At the DFT-HSE06 level, Ag substituting for Pb (3-fold site) in Pb3O4 (P42/mbc) (1 in 12) shows a theoretical widest gap near the Fermi level of 1.462 eV, a theoretical gap between filled and empty levels of 1.462 eV, a net spin moment of the cell of 1 μB and a largest spin moment on one atom of 0.464 μB. As measured, undoped Pb3O4 (red lead, P42/mbc) has a band gap of 2.14 eV.